Computed values

amorphous Sb24Ge6Te70 by r2SCAN+D3 (remark: a learned potential made the glass) => formation energy 0.0198 eV/atom
melt-quenched amorphous aluminum silicon lanthanum oxide (Al0.43Si0.4La0.17O1.7) by r²SCAN (remark: a learned potential made the glass) => formation energy -3.151 eV/atom
melt-quenched amorphous Se-Si-Sb (18 at.% Si and 7 at.% Sb, balance Se) by r2SCAN+D3 (remark: a learned potential made the glass) => formation energy -0.232 eV/atom
melt-quenched amorphous LaSiTaON (14.4 at.% La, 14.4 at.% Si, 8.1 at.% Ta, 48.7 at.% O and 14.5 at.% N) by r²SCAN (remark: a learned potential made the glass) => formation energy -2.788 eV/atom
amorphous Si51Al31Y18 oxynitride with 10% N by r²SCAN (remark: a learned potential made the glass) => formation energy -2.936 eV/atom
melt-quenched amorphous As-Se-Te-Ge (29.5 at.% Se, 12 at.% Te and 11.5 at.% Ge, balance As) by r2SCAN+D3 (remark: a learned potential made the glass) => formation energy 0.0179 eV/atom
melt-quenched amorphous S-Ge-As-Si-Te (22 at.% Ge, 19 at.% As, 14 at.% Si and 6.3 at.% Te, balance S) by r2SCAN+D3 (remark: a learned potential made the glass) => formation energy -0.230 eV/atom
melt-quenched amorphous Te-Ge-S (32 at.% Ge and 16.3 at.% S, balance Te) by r2SCAN+D3 (remark: a learned potential made the glass) => formation energy -0.0300 eV/atom